Q: What does r2SCAN meta-GGA give for YPdCu2Ga4 (#166)?
A: The density of states at the Fermi level is 0.33 per eV per atom.

Task: estimate the r2SCAN meta-GGA result for La5CoIn2 (#55).
Answer: elastic stiffness C44 26.3 GPa, elastic stiffness C55 22.9 GPa and elastic stiffness C66 11.4 GPa